thermal ALD of Ru on Ru(0001) from Ru(MeCp)2, then O2, then NH3, doses: 10 Pa for 2 s then 100 Pa for 10 s then 100 Pa for 10 s, with 5 s purges / a mean-field microkinetic model on RPBE//rev-vdW-DF2 (worse than guessing on published processes) (remark: this model missed its lab check; the model has no sink for the precursor's carbon, so any that stays limits growth; etching; that may be false, as this functional puts deposition too far uphill; etching may be this functional's error) / net Ru loading per cycle at T = 400 °C: -1.2 atoms/nm²